Formula & Symmetry & Method & Result \\
\hline
orthorhombic Ho2Ni2Al & Immm, #71 & r2SCAN meta-GGA & average Ho Bader charge 1.37 e; average Ni Bader charge -1.57 e; average Al Bader charge 0.40 e \\
triclinic (C10H6)(C8H4N2) & P-1, #2 & r2SCAN+rVV10 & elastic modulus c11 14.4 GPa; elastic modulus c12 9.9 GPa; elastic modulus c13 11.8 GPa; elastic modulus c22 25.1 GPa; elastic modulus c23 18.4 GPa; elastic modulus c33 24.8 GPa \\
orthorhombic Co2FeF8 & Fmm2, #42 & HSE06 hybrid DFT & highest Fe on-site moment magnitude within atom-centered spheres 4.06 Bohr magnetons; highest Co on-site moment magnitude within atom-centered spheres 3.18 Bohr magnetons; highest F on-site moment magnitude within atom-centered spheres 0.10 Bohr magnetons \\
orthorhombic La3CoSn7 & Amm2, #38 & r2SCAN meta-GGA & n(La 5d) per atom summed over filled states 2.3; band center ε_5d − E_F of occupied La states -2.25 eV; n(La 4f) per atom summed over filled states 0.2; band center ε_4f − E_F of occupied La states -1.38 eV; n(Co 3d) per atom summed over filled states 8.1; band center ε_3d − E_F of occupied Co states -1.41 eV \\
tetragonal TaPd7 & I4/mmm, #139 & r2SCAN meta-GGA & elastic modulus c11 274 GPa; elastic modulus c12 158 GPa; elastic modulus c13 164 GPa; elastic modulus c33 264 GPa; elastic modulus c44 100 GPa; elastic modulus c66 101 GPa \\
TiCoRh4Zn2 & P4/mmm & r2SCAN meta-GGA & magnetic moment per atom 0.0 μB/atom \\
cubic La4Rh7Bi6 & Im-3m, #229 & r2SCAN meta-GGA & absolute value of eQV_zz/h at the bismuth nucleus 285 MHz; highest nuclear quadrupole resonance frequency of bismuth 47.6 MHz \\
Tl2CaThTe4 & P2/m & r2SCAN+rVV10 & electron effective mass 1.10 m0 \\
tetragonal Ce2N2Te & I4/mmm, #139 & r2SCAN meta-GGA & average Bader volume of Ce 18.4 Å3; average Bader volume of N 13.1 Å3; average Bader volume of Te 39.3 Å3 \\
monoclinic AgMnF4 & P21/c, #14 & r2SCAN+U & shear modulus G 22.0 GPa; Young's modulus 58.8 GPa; lateral contraction ratio ν 0.34; mass density 5.08 g/cm3; modulus of hydrostatic compression 56.7 GPa; universal anisotropy index (5G_V/G_R + K_V/K_R − 6) 1.7 \\
delafossite PdCrO2 & - & r2SCAN+U & average Pd Bader charge 0.47 e; average Cr Bader charge 1.86 e; average O Bader charge -1.16 e \\
NiIrZn & C2/m & r2SCAN meta-GGA & unscreened intraband plasma energy 4.05 eV; lowest unscreened intraband plasma energy over electric-field directions 3.60 eV; lowest plasmon energy ħω_pl 16.03 eV; −ε_1/ε_2 at 633 nm 0.38; solar energy absorption of an opaque layer 34 %; T_vis of a 10 nm film 20 % \\
triclinic C10H9Cl2NO3 & P-1, #2 & r2SCAN+rVV10 shifted to the HSE06 gap & zero-frequency electronic refractive index 1.80; high-frequency dielectric constant 3.23; refractive index at 589 nm 1.86; Δn(λ → ∞) 0.325; Δn(589 nm) 0.371; Abbe number 14 \\
tetragonal Y4Sc & I4/mmm, #139 & r2SCAN meta-GGA & net magnetization 0.044 T; spin polarization at E_F 20 % \\
monoclinic Ge5Te6 & C2/m, #12 & r2SCAN+rVV10 & partial DOS of Ge 4s states at E_F per eV and Ge atom 0.24; partial DOS of Ge 4p states at E_F per eV and Ge atom 0.13; partial DOS of Te 5s states at E_F per eV and Te atom 0.013; partial DOS of Te 5p states at E_F per eV and Te atom 0.64 \\
monoclinic C7H7NO4S & P21/c, #14 & r2SCAN+rVV10 shifted to the HSE06 gap & zero-frequency electronic refractive index 1.79; high-frequency dielectric constant 3.21; refractive index at 589 nm 1.85; Δn(λ → ∞) 0.256; Δn(589 nm) 0.278; Abbe number 19 \\
rhombohedral CaLa2GeO6 & R-3, #148 & r2SCAN shifted to the HSE06 gap & n_o(589 nm) 2.02; refractive index for 589 nm light polarised parallel to the c-axis 1.96 \\
Ca2CeS4 & Pbam & r2SCAN meta-GGA & average Ca Bader charge 1.54 e; average Ce Bader charge 1.98 e; average S Bader charge -1.27 e \\
monoclinic KBaMnBr5 & C2/c, #15 & r2SCAN+U+rVV10 & average Bader volume of K 23.7 Å3; average Bader volume of Ba 28.6 Å3; average Bader volume of Mn 15.3 Å3; average Bader volume of Br 45.9 Å3 \\
orthorhombic Ti2CrSi6 & C222, #21 & r2SCAN meta-GGA & magnetic moment per atom 0.0 μB/atom \\
rhombohedral Y3Fe7Co2 & R-3m, #166 & r2SCAN meta-GGA & electric field gradient V_zz at Co -8.40 ×10²¹ V/m²; electric field gradient asymmetry η at the cobalt nucleus 0.00; absolute value of eQV_zz/h at the cobalt nucleus 85.3 MHz; highest nuclear quadrupole resonance frequency of cobalt 18.3 MHz \\
cubic AgNiTe & F-43m, #216 & r2SCAN meta-GGA & formation enthalpy 0.0 eV atom⁻¹ \\
orthorhombic Ti3B3N & Cmcm, #63 & r2SCAN meta-GGA & calculated bandgap energy 0.0 eV \\
trigonal NaSrCeF6 & P3, #143 & HSE06 hybrid DFT & calculated E_g^dir 4.84 eV \\